## CoCrN2 (#186)
r²SCAN results
DOS within ~0.2 eV of EF: 0.573 states/eV per atom

## Ba2HfTaO6 (Fm-3m)
WC results
DOS within ~0.2 eV of EF: 0.198 states/eV per atom